Calculations on the gas-phase reaction MoO2Br2 + SiH3NHSiH3 → MoO(N(SiH3)2)(OH)Br2 (second reactant: a molecular model of an imide bridge; surface modeled: silicon nitride) with ωB97X-D3(BJ) yield a distance in the product between the formerly bonded H and N atoms of 4.07 Å, a MBO(H···N) for the cleaved bond in the product of 0.00, a length of the newly formed Mo–N bond in the product of 1.88 Å, a Mayer bond order of the new Mo-N bond in the product of 1.15, a length of the newly formed H–O bond in the product of 0.96 Å and a Mayer bond order of the new H-O bond in the product of 0.93. Calculations on atomic silicon adsorbed on iridium (211) with optB88-vdW//rev-vdW-DF2 (remark: the same calculation in rev-vdW-DF2 missed its lab check) yield an E_form using SiH4 gas and H2 gas as references of -2.25 eV.